| formula | system | theory | remark | result |
|---|---|---|---|---|
| aminated monoclinic HfO₂(001) slab with 3.8 NH₂ and 3.8 OH per nm², both in bridge sites | surface Hf atom (bonded to 5 O and N, and to O of the adsorbate; 1.3 Å below the adsorbate-free surface's top heavy atom) beside intact adsorbed acetic acid, at a coverage of 0.95/nm² | PBEsol ΔSCF on r²SCAN+rVV10 geometries | its lab check passed, but had no case like this; the surface is metastable, as it has a lower form; at best metastable, as a reacted form is lower; a bond of the surface opens; less sure for a transition metal in a compound | Hf 4f7/2 chemical shift referenced to the substrate's own Hf 4f7/2 line -0.08 eV |
| β-Si₃N₄ (0001) with surface densities of 6.0 nm⁻² for NH₂ and 6.0 nm⁻² for NH | Hf atom (in C12H30HfN3; bonded to 3 N, and to 2 N of the surface) of the adsorbed product of the step N-H* + Hf(NEt2)4 → N-Hf(NEt2)3* + HNEt2, at a coverage of 0.67/nm² | r²SCAN ΔSCF on r²SCAN+rVV10 geometries | not checked against measurements; the product may have lower forms; less sure for a transition metal in a compound | core-level Hf 4f7/2 binding-energy shift (relative to Hf bonded to 4 N in gaseous Hf(NEt2)4) -0.72 eV; initial-state part of the Hf 4f7/2 shift (relative to Hf bonded to 4 N in gaseous Hf(NEt2)4) 0.08 eV; final-state (screening) part of the Hf 4f7/2 shift (relative to Hf bonded to 4 N in gaseous Hf(NEt2)4) -0.80 eV |